At the r2SCAN+rVV10 level, a slab model of the orthorhombic Pca21 ZrO2 (111) surface (free-standing, 6 cation layers) (polar direction c, 46 Å² surface cell with 1 H⁺ attached to the negative face and 1 OH⁻ to the positive face) (remark: not checked against measurements) shows a layer-resolved ECoN, cation layer 1 from the positive (P+) polar surface of 6.0, a layer-resolved ECoN, cation layer 2 from the positive (P+) polar surface of 6.7, a layer-resolved ECoN, cation layer 3 from the positive (P+) polar surface of 6.8, a layer-resolved ECoN, cation layer 4 from the positive (P+) polar surface of 6.8, a layer-resolved ECoN, cation layer 5 from the positive (P+) polar surface of 6.7 and a layer-resolved ECoN, cation layer 6 from the positive (P+) polar surface of 5.8.